Relaxed structures from a DFT study of Ge on P's site at the P core of the 90° Shockley partial in InP (F-43m)

They can include metastable forms and reference structures, such as a clean host or a free molecule. Learned potentials proposed many of the starting structures, and made any amorphous part.

The defect in the dipole's cell (GeIn288P287, charge -1), relaxed in r2SCAN:
576
Lattice="20.4103 -20.5032 0.021 22.9027 20.5032 -0.0398 0 0 16.707" pbc="T T T"
P 11.417 -10.664 0.021
P 21.14 -7.262 0.003
P 28.3 -7.275 0.003
In 30.705 -6.452 0.037
In 8.951 -6.365 0.015
In 23.551 -6.393 0
P 30.775 -3.906 0.021
P 37.694 -3.934 -0.001
P 8.851 -3.81 0.014
P 23.705 -3.834 -0.003
In 3.962 -2.976 0.005
In 18.936 -2.987 -0.003
P 19.368 -0.453 -0.009
In 1.106 0.428 0.001
In 8.184 0.405 0.034
P 36.873 2.94 -0.007
P 22.078 2.988 -0.011
P 29.377 3.011 -0.006
In 17.379 3.896 -0.006
In 24.499 3.862 -0.014
P 17.442 6.44 0.004
P 24.601 6.421 -0.006
P 31.884 6.366 0.037
In 19.833 7.28 -0.005
In 27.021 7.271 0
In 34.303 7.254 -0.009
P 12.647 9.782 -0.013
P 19.841 9.831 0.002
P 27.051 9.834 -0.006
In 15.039 10.623 0.031
In 22.235 10.694 -0.011
In 29.472 10.688 0.006
P 22.181 13.252 -0.017
P 29.439 13.251 -0.016
In 17.387 14.022 -0.005
In 24.584 14.109 -0.023
In 19.636 17.493 -0.03
P 3.53 -0.439 0.065
In 31.85 3.781 0.11
P 15.003 13.17 0.086
In 14.546 0.589 0.195
In 33.165 -3.096 0.28
P 33.926 -0.616 0.876
In 12.056 0.593 1.459
P 35.995 -0.633 1.737
P 12.755 -3.719 1.927
In 12.674 -6.297 2.029
P 30.027 -0.486 2.039
In 25.394 0.441 1.979
In 40.854 0.451 2.045
P 11.424 3.035 2.012
In 6.753 3.894 2.031
In 13.787 3.936 2.046
In 9.064 7.276 2.03
In 23.223 17.513 2.049
P 22.845 20.06 2.049
P 17.621 -17.504 2.088
In 20.032 -16.646 2.094
P 19.911 -14.092 2.092
P 27.08 -14.063 2.067
In 15.025 -13.267 2.097
In 22.318 -13.239 2.091
P 15.036 -10.686 2.093
P 22.287 -10.683 2.088
P 29.448 -10.687 2.079
In 31.861 -9.914 2.094
In 10.214 -9.76 2.115
In 17.463 -9.824 2.095
In 24.687 -9.818 2.088
P 31.849 -7.382 2.105
P 17.519 -7.258 2.099
P 24.724 -7.264 2.086
P 10.232 -7.173 2.102
In 19.947 -6.403 2.093
In 27.125 -6.414 2.084
P 27.23 -3.858 2.075
P 5.221 -3.812 2.105
P 20.103 -3.844 2.098
In 36.506 -3.144 2.097
In 22.53 -2.965 2.078
In 29.63 -3.032 2.091
In 7.646 -2.913 2.14
In 15.283 -2.93 2.058
P 15.908 -0.444 2.116
P 22.946 -0.425 2.063
In 4.782 0.432 2.13
In 18.282 0.422 2.106
P 4.389 2.977 2.07
P 18.509 2.98 2.082
P 25.708 2.995 2.069
In 35.531 3.718 2.078
In 28.157 3.848 2.087
In 20.903 3.851 2.081
P 35.504 6.318 2.068
P 21.006 6.41 2.085
P 28.236 6.415 2.093
P 13.841 6.469 2.082
In 30.675 7.243 2.129
In 16.245 7.259 2.092
In 23.407 7.28 2.083
P 16.244 9.804 2.114
P 23.436 9.842 2.081
P 30.705 9.827 2.095
In 18.634 10.66 2.092
In 25.845 10.704 2.08
P 18.584 13.212 2.093
P 25.81 13.266 2.07
In 20.968 14.086 2.075
In 28.227 14.131 2.075
P 20.838 16.642 2.058
In 34.222 -6.542 2.221
P 33.027 2.879 2.245
P 7.236 -0.375 2.252
P 34.161 -4.004 2.403
In 32.341 0.402 2.634
P 12.317 -0.421 3.851
In 37.076 0.424 3.982
In 11.645 -2.885 4.087
P 26.437 -0.433 4.135
P 39.561 -0.437 4.054
In 28.826 0.428 4.062
P 14.924 2.967 4.118
P 36.845 2.969 4.145
P 7.873 3.103 4.142
In 39.282 3.838 4.129
In 10.266 3.935 4.112
P 10.256 6.476 4.12
P 24.437 16.653 4.141
In 19.634 17.526 4.131
P 21.226 -17.516 4.181
In 23.627 -16.658 4.183
P 16.274 -14.104 4.179
P 23.506 -14.105 4.179
In 18.695 -13.246 4.179
In 25.901 -13.249 4.172
P 11.419 -10.679 4.194
P 18.678 -10.686 4.177
P 25.854 -10.698 4.175
In 28.252 -9.87 4.17
In 13.833 -9.767 4.172
In 21.092 -9.829 4.176
P 21.143 -7.271 4.175
P 28.249 -7.33 4.176
P 13.862 -7.183 4.151
In 30.662 -6.594 4.19
In 16.313 -6.366 4.183
In 23.55 -6.399 4.172
In 9.03 -6.234 4.193
P 30.638 -4.072 4.17
P 37.701 -3.906 4.199
P 16.434 -3.803 4.19
P 23.691 -3.844 4.168
P 9.066 -3.628 4.198
In 3.938 -2.987 4.184
In 18.903 -2.966 4.179
In 26.1 -2.981 4.161
P 3.539 -0.445 4.175
P 19.36 -0.434 4.236
In 1.136 0.437 4.153
In 14.715 0.396 4.191
In 21.792 0.436 4.177
P 22.085 2.989 4.167
P 29.35 2.954 4.193
In 17.312 3.827 4.161
In 24.504 3.859 4.155
P 17.409 6.385 4.178
P 24.614 6.425 4.167
P 31.876 6.351 4.241
In 19.803 7.247 4.171
In 34.304 7.236 4.162
In 12.655 7.279 4.171
In 27.029 7.297 4.172
P 12.644 9.815 4.18
P 19.828 9.804 4.175
P 27.076 9.865 4.167
In 15.05 10.609 4.211
In 22.221 10.679 4.169
In 29.5 10.739 4.174
P 22.173 13.236 4.162
P 29.508 13.32 4.158
In 17.391 14.042 4.186
In 24.574 14.099 4.156
In 31.844 3.766 4.328
P 15.026 13.148 4.262
In 8.359 0.586 4.381
In 32.923 -3.129 4.486
P 32.256 -0.638 5.124
In 10.845 0.585 5.651
P 30.183 -0.633 5.959
P 36.125 -0.503 6.13
In 40.814 0.433 6.144
In 29.59 -3.126 6.248
P 11.431 3.033 6.175
In 13.823 3.848 6.223
In 20.888 3.841 6.249
In 28.127 3.863 6.25
P 13.838 6.403 6.239
In 9.066 7.275 6.221
P 25.799 13.253 6.243
In 20.97 14.095 6.247
In 28.216 14.109 6.24
P 20.833 16.654 6.222
In 23.22 17.526 6.226
P 22.847 20.076 6.192
P 17.597 -17.516 6.26
In 20.015 -16.66 6.266
P 19.901 -14.102 6.27
P 27.081 -14.066 6.275
In 15.068 -13.223 6.268
In 22.31 -13.249 6.268
P 15.052 -10.656 6.256
P 22.278 -10.691 6.268
P 29.449 -10.682 6.262
In 31.854 -9.881 6.29
In 10.216 -9.765 6.28
In 17.48 -9.814 6.264
In 24.678 -9.826 6.26
P 17.532 -7.255 6.257
P 24.71 -7.273 6.264
P 31.844 -7.343 6.303
P 10.231 -7.178 6.278
In 19.958 -6.403 6.262
In 27.114 -6.445 6.268
In 12.672 -6.3 6.263
P 27.193 -3.892 6.266
P 5.201 -3.841 6.263
P 20.11 -3.848 6.256
P 12.741 -3.716 6.269
In 36.503 -3.052 6.271
In 22.535 -2.975 6.26
In 7.613 -2.919 6.264
In 15.249 -2.915 6.3
P 6.991 -0.433 6.315
P 22.949 -0.435 6.264
In 4.624 0.427 6.298
In 18.114 0.43 6.306
In 25.357 0.462 6.251
P 4.38 2.984 6.258
P 18.482 2.975 6.255
P 25.687 3.009 6.256
In 35.631 3.841 6.276
In 6.755 3.888 6.257
P 20.998 6.402 6.258
P 28.228 6.426 6.264
P 35.554 6.404 6.253
In 16.231 7.239 6.27
In 23.4 7.271 6.251
In 30.66 7.269 6.304
P 16.243 9.787 6.295
P 23.431 9.832 6.255
P 30.699 9.845 6.268
In 18.634 10.645 6.264
In 25.839 10.695 6.252
P 18.593 13.197 6.263
In 34.235 -6.534 6.365
P 15.654 -0.379 6.416
P 33.215 2.938 6.427
P 34.19 -3.992 6.48
In 33.842 0.457 6.816
P 10.573 -0.437 8.028
In 29.142 0.434 8.195
In 37.357 0.402 8.167
In 25.894 -13.2 8.347
In 28.279 -9.818 8.348
P 13.895 -7.23 8.327
In 16.336 -6.396 8.35
P 37.695 -3.933 8.346
P 16.485 -3.844 8.345
In 11.271 -2.904 8.26
P 19.354 -0.453 8.342
P 39.745 -0.453 8.278
P 26.643 -0.425 8.261
In 21.756 0.443 8.326
P 36.874 2.936 8.345
P 7.931 2.98 8.323
P 22.069 2.992 8.342
P 29.387 2.983 8.312
P 15.003 3.1 8.337
In 10.293 3.889 8.275
In 24.486 3.87 8.341
In 39.286 3.853 8.323
P 10.254 6.436 8.301
P 24.596 6.428 8.346
In 12.657 7.239 8.325
In 27.014 7.282 8.35
In 34.303 7.252 8.345
P 12.651 9.778 8.337
P 27.049 9.842 8.345
In 22.235 10.695 8.345
P 22.181 13.253 8.338
P 29.439 13.253 8.338
In 17.39 14.022 8.346
In 24.584 14.11 8.333
P 24.453 16.666 8.314
In 19.637 17.493 8.319
P 21.215 -17.519 8.357
In 23.613 -16.656 8.361
P 16.278 -14.091 8.36
P 23.509 -14.097 8.357
In 18.698 -13.237 8.36
P 11.416 -10.666 8.374
P 18.676 -10.676 8.358
P 25.873 -10.652 8.351
In 13.842 -9.8 8.351
In 21.092 -9.821 8.356
P 21.141 -7.261 8.357
P 28.304 -7.265 8.358
In 8.951 -6.364 8.369
In 23.553 -6.394 8.356
In 30.705 -6.431 8.381
P 30.779 -3.868 8.374
P 8.851 -3.81 8.368
P 23.702 -3.834 8.352
In 3.962 -2.975 8.359
In 18.931 -2.987 8.35
In 26.113 -2.953 8.352
P 3.531 -0.438 8.419
In 1.106 0.429 8.354
In 8.184 0.405 8.388
In 17.378 3.896 8.35
P 17.442 6.44 8.359
P 31.88 6.365 8.388
In 19.833 7.281 8.35
P 19.841 9.832 8.357
In 15.043 10.618 8.383
In 29.471 10.69 8.36
P 15.008 13.164 8.436
In 31.861 3.783 8.461
In 33.183 -3.093 8.638
In 14.545 0.588 8.551
P 33.937 -0.621 9.236
In 12.056 0.592 9.816
P 36.005 -0.635 10.09
P 12.755 -3.719 10.281
In 25.373 0.45 10.338
P 17.62 -17.505 10.441
In 20.03 -16.647 10.447
P 19.911 -14.093 10.445
P 27.08 -14.063 10.419
In 22.318 -13.239 10.444
P 15.036 -10.686 10.446
P 22.287 -10.682 10.442
P 29.448 -10.687 10.43
In 31.861 -9.913 10.439
In 17.463 -9.824 10.448
In 24.688 -9.817 10.443
P 31.849 -7.381 10.441
P 24.726 -7.263 10.442
In 19.946 -6.404 10.446
In 27.128 -6.412 10.445
In 12.674 -6.297 10.383
P 27.239 -3.857 10.437
P 20.1 -3.844 10.45
In 36.512 -3.15 10.449
In 22.527 -2.966 10.435
In 15.283 -2.93 10.412
P 30.054 -0.484 10.35
P 22.931 -0.425 10.404
In 40.847 0.449 10.389
P 4.388 2.977 10.423
P 11.424 3.035 10.366
P 18.509 2.98 10.438
P 25.706 3 10.412
In 35.532 3.72 10.43
In 28.159 3.847 10.42
In 6.753 3.895 10.384
In 13.787 3.936 10.401
In 20.903 3.852 10.439
P 35.506 6.32 10.42
P 21.006 6.41 10.44
P 28.236 6.416 10.427
P 13.841 6.469 10.436
In 9.064 7.277 10.382
In 16.245 7.259 10.448
In 23.406 7.281 10.44
P 23.435 9.842 10.436
P 30.705 9.827 10.448
In 18.633 10.66 10.447
In 25.845 10.704 10.436
P 18.583 13.213 10.446
P 25.809 13.266 10.425
In 20.967 14.086 10.429
In 28.226 14.131 10.43
P 20.836 16.642 10.409
In 23.221 17.513 10.402
P 22.84 20.06 10.398
In 15.026 -13.266 10.45
In 10.214 -9.76 10.469
P 17.519 -7.258 10.452
P 10.232 -7.173 10.455
P 5.221 -3.812 10.459
In 29.641 -3.026 10.474
In 7.645 -2.913 10.494
P 15.907 -0.444 10.472
In 4.781 0.432 10.484
In 18.281 0.423 10.463
In 30.674 7.244 10.484
P 16.244 9.804 10.469
In 34.225 -6.55 10.569
P 7.235 -0.375 10.606
P 33.031 2.89 10.591
P 34.171 -4.018 10.751
In 32.373 0.41 10.994
P 12.319 -0.42 12.208
In 37.084 0.424 12.34
In 11.646 -2.885 12.441
P 39.567 -0.437 12.405
In 28.828 0.434 12.402
P 21.224 -17.518 12.534
In 23.625 -16.66 12.536
P 16.273 -14.105 12.532
P 23.504 -14.107 12.532
In 25.9 -13.252 12.526
In 18.693 -13.247 12.532
P 11.421 -10.677 12.547
P 18.676 -10.688 12.53
P 25.853 -10.702 12.528
In 28.251 -9.873 12.523
In 13.833 -9.766 12.525
In 21.091 -9.83 12.53
P 21.142 -7.272 12.528
P 28.253 -7.336 12.53
P 13.862 -7.182 12.504
In 30.669 -6.596 12.534
In 16.314 -6.365 12.537
In 23.548 -6.398 12.527
In 9.03 -6.234 12.547
P 30.656 -4.089 12.529
P 16.435 -3.803 12.544
P 23.694 -3.844 12.52
In 3.936 -2.988 12.537
In 18.904 -2.966 12.533
In 26.105 -2.974 12.526
P 3.535 -0.445 12.527
P 26.426 -0.427 12.462
In 1.131 0.435 12.504
In 14.717 0.396 12.548
In 21.8 0.434 12.534
P 14.925 2.968 12.474
P 22.093 2.987 12.52
P 29.343 2.977 12.515
P 36.841 2.969 12.5
P 7.873 3.103 12.495
In 17.314 3.827 12.517
In 39.278 3.837 12.483
In 10.265 3.935 12.465
In 24.515 3.853 12.513
P 17.409 6.386 12.534
P 24.618 6.42 12.519
P 10.255 6.476 12.473
In 19.804 7.247 12.527
In 34.305 7.237 12.516
In 12.653 7.282 12.523
In 27.036 7.287 12.521
P 12.641 9.819 12.529
P 19.827 9.804 12.53
P 27.078 9.858 12.518
In 22.221 10.678 12.525
In 29.501 10.737 12.528
P 22.172 13.236 12.517
P 29.508 13.319 12.511
In 17.388 14.042 12.54
In 24.573 14.097 12.511
P 24.435 16.652 12.495
In 19.633 17.525 12.485
P 37.701 -3.906 12.555
P 9.066 -3.628 12.552
P 19.366 -0.435 12.59
P 31.878 6.353 12.593
In 15.048 10.611 12.565
P 15.023 13.149 12.618
In 8.359 0.586 12.735
In 31.835 3.767 12.676
In 32.939 -3.112 12.825
P 32.364 -0.639 13.398
In 10.844 0.586 14.004
Ge 30.171 -0.621 14.322
P 36.178 -0.499 14.506
In 40.813 0.432 14.5
P 11.431 3.034 14.529
P 22.847 20.075 14.546
P 17.593 -17.518 14.614
In 20.012 -16.663 14.62
P 19.898 -14.106 14.623
P 27.08 -14.068 14.628
In 22.307 -13.254 14.622
In 15.067 -13.223 14.621
P 15.053 -10.656 14.609
P 22.273 -10.697 14.621
P 29.449 -10.685 14.615
In 31.854 -9.881 14.643
In 10.217 -9.764 14.634
In 17.479 -9.814 14.617
In 24.672 -9.835 14.613
P 17.533 -7.255 14.61
P 24.7 -7.287 14.617
P 10.232 -7.177 14.631
In 27.103 -6.458 14.62
In 19.958 -6.403 14.615
In 12.673 -6.299 14.617
P 27.189 -3.921 14.617
P 5.2 -3.842 14.616
P 20.112 -3.849 14.609
P 12.743 -3.716 14.623
In 29.579 -3.118 14.602
In 36.504 -3.051 14.631
In 22.539 -2.975 14.612
In 7.612 -2.92 14.617
P 22.964 -0.437 14.618
In 25.385 0.449 14.609
P 4.379 2.982 14.611
P 18.488 2.975 14.609
P 25.701 3.002 14.61
In 20.895 3.837 14.604
In 35.62 3.839 14.631
In 6.754 3.886 14.611
In 13.822 3.851 14.577
In 28.145 3.854 14.604
P 13.835 6.407 14.593
P 21.002 6.399 14.612
P 28.232 6.422 14.617
P 35.553 6.403 14.606
In 16.229 7.241 14.624
In 9.065 7.274 14.575
In 23.406 7.266 14.606
P 23.433 9.828 14.609
P 30.701 9.844 14.622
In 18.631 10.646 14.618
In 25.843 10.687 14.606
P 18.59 13.197 14.618
P 25.8 13.247 14.596
In 20.967 14.094 14.601
In 28.215 14.108 14.593
P 20.831 16.654 14.578
In 23.218 17.525 14.58
P 31.843 -7.346 14.655
In 34.23 -6.527 14.72
In 15.251 -2.914 14.654
P 6.989 -0.433 14.668
In 4.621 0.425 14.65
In 18.124 0.428 14.662
In 30.662 7.267 14.658
P 16.24 9.79 14.651
P 34.189 -3.987 14.833
P 15.661 -0.378 14.771
P 33.206 2.933 14.78
In 33.874 0.449 15.123
P 10.572 -0.438 16.381
In 37.376 0.409 16.542
In 29.205 0.451 16.53
In 11.271 -2.904 16.613
P 39.759 -0.453 16.643
P 26.668 -0.42 16.63
In 10.292 3.89 16.629
P 21.213 -17.521 16.71
In 23.611 -16.659 16.715
P 16.277 -14.089 16.714
P 23.508 -14.1 16.71
In 18.698 -13.237 16.714
In 25.892 -13.204 16.701
P 18.675 -10.676 16.711
P 25.87 -10.657 16.704
In 13.843 -9.799 16.705
In 21.091 -9.821 16.709
In 28.275 -9.824 16.701
P 13.896 -7.229 16.681
In 16.337 -6.396 16.703
P 16.488 -3.843 16.699
In 26.117 -2.941 16.688
In 21.775 0.437 16.682
P 7.931 2.98 16.676
P 15.003 3.102 16.689
In 39.285 3.854 16.678
P 10.253 6.436 16.655
In 12.656 7.242 16.68
P 24.453 16.665 16.667
